Computed values

At the r²SCAN+rVV10 level, Y<sub>4</sub>PTe<sub>2</sub>Se (P2/m, monoclinic) shows a CIELAB lightness L* of 58, a CIELAB a* of 4, a b* (CIELAB color) of 6 and a CIELAB chroma C* of 7.

According to r2SCAN, YPdPt<sub>4</sub> (P-6m2, hexagonal) has a CIELAB lightness L* of 83, a CIELAB a* of 0.00, a b* (CIELAB color) of 3 and a CIELAB chroma C* of 3.

According to r²SCAN+U, CuPt<sub>3</sub>O<sub>6</sub> (Cmmm, orthorhombic) has a CIELAB lightness L* of 64, a CIELAB a* of 8, a b* (CIELAB color) of -2 and a CIELAB chroma C* of 8.

According to r2SCAN, Hf<sub>2</sub>SbAs (R3m, rhombohedral) has a CIELAB lightness L* of 76, a CIELAB a* of -1, a b* (CIELAB color) of 0.00 and a CIELAB chroma C* of 1.

At the r2SCAN level, Sr<sub>2</sub>AuZnN (P2<sub>1</sub>/m, monoclinic) shows a CIELAB lightness L* of 61, a CIELAB a* of 1, a b* (CIELAB color) of -1 and a CIELAB chroma C* of 2.

At the r2SCAN level, Ca2Ag4Al3 (Cmce) shows a CIELAB lightness L* of 88, a CIELAB a* of -2, a b* (CIELAB color) of 4 and a CIELAB chroma C* of 4.

According to r2SCAN, La<sub>4</sub>ZrN<sub>5</sub> (I4, tetragonal) has a CIELAB lightness L* of 55, a CIELAB a* of -1, a b* (CIELAB color) of -4 and a CIELAB chroma C* of 4.

According to r2SCAN, CuSnAs<sub>2</sub> (Pmn2<sub>1</sub>, orthorhombic) has a CIELAB lightness L* of 67, a CIELAB a* of 3, a b* (CIELAB color) of 1 and a CIELAB chroma C* of 3.

At the r2SCAN level, Sc<sub>5</sub>Mg<sub>2</sub>Cu<sub>2</sub>Ag (P4/mbm, tetragonal) shows a CIELAB lightness L* of 78, a CIELAB a* of -1, a b* (CIELAB color) of 4 and a CIELAB chroma C* of 4.

At the r2SCAN level, Mg<sub>2</sub>AgAl<sub>3</sub> (P6<sub>3</sub>/mmc, hexagonal) shows a CIELAB lightness L* of 90, a CIELAB a* of 1, a b* (CIELAB color) of 0.00 and a CIELAB chroma C* of 1.

At the r2SCAN level, TmOsB<sub>4</sub> (Pbam, orthorhombic) shows a CIELAB lightness L* of 69, a CIELAB a* of 1, a b* (CIELAB color) of -2 and a CIELAB chroma C* of 2.

According to r2SCAN, TiPt2Zn2 (Cmmm) has a CIELAB lightness L* of 75, a CIELAB a* of 4, a b* (CIELAB color) of 4 and a CIELAB chroma C* of 6.

According to r2SCAN, BaSrAl<sub>2</sub>Ge<sub>2</sub> (P-3m1, trigonal) has a CIELAB lightness L* of 70, a CIELAB a* of -4, a b* (CIELAB color) of 1 and a CIELAB chroma C* of 4.

At the r2SCAN level, Sr2Ga3Sn (Fmmm) shows a CIELAB lightness L* of 77, a CIELAB a* of -4, a b* (CIELAB color) of 10 and a CIELAB chroma C* of 11.

At the r2SCAN level, Ti<sub>5</sub>MnFe<sub>4</sub> (P4/mmm, tetragonal) shows a CIELAB lightness L* of 81, a CIELAB a* of 1, a b* (CIELAB color) of 0.00 and a CIELAB chroma C* of 1.

According to r2SCAN, Ru<sub>2</sub>Rh (C2/m, monoclinic) has a CIELAB lightness L* of 88, a CIELAB a* of -2, a b* (CIELAB color) of -1 and a CIELAB chroma C* of 2.

According to r2SCAN, ScPdAuSn (F-43m, cubic) has a CIELAB lightness L* of 78, a CIELAB a* of 2, a b* (CIELAB color) of 21 and a CIELAB chroma C* of 21.

According to r2SCAN, ScMgAu2Si2 (P-6m2) has a CIELAB lightness L* of 75, a CIELAB a* of -2, a b* (CIELAB color) of 0.00 and a CIELAB chroma C* of 2.

According to r2SCAN, Li7In2 (P-3m1) has a CIELAB lightness L* of 86, a CIELAB a* of 1, a b* (CIELAB color) of 39 and a CIELAB chroma C* of 39.

According to r2SCAN, Sc<sub>3</sub>AgGa<sub>5</sub> (P-62m, hexagonal) has a CIELAB lightness L* of 79, a CIELAB a* of 1, a b* (CIELAB color) of 0.00 and a CIELAB chroma C* of 1.

At the r2SCAN level, Mg<sub>3</sub>Ni<sub>2</sub>RhIn<sub>3</sub> (P-62m, hexagonal) shows a CIELAB lightness L* of 76, a CIELAB a* of 4, a b* (CIELAB color) of 1 and a CIELAB chroma C* of 4.

At the r2SCAN level, Fe<sub>2</sub>NiSi (I4/mmm, tetragonal) shows a CIELAB lightness L* of 81, a CIELAB a* of 0.00, a b* (CIELAB color) of 7 and a CIELAB chroma C* of 7.

At the r2SCAN level, VCrB (Cmcm, orthorhombic) shows a CIELAB lightness L* of 80, a CIELAB a* of 0.00, a b* (CIELAB color) of 3 and a CIELAB chroma C* of 3.

According to r2SCAN, AcCd<sub>5</sub> (P6/mmm, hexagonal) has a CIELAB lightness L* of 86, a CIELAB a* of -3, a b* (CIELAB color) of -1 and a CIELAB chroma C* of 3.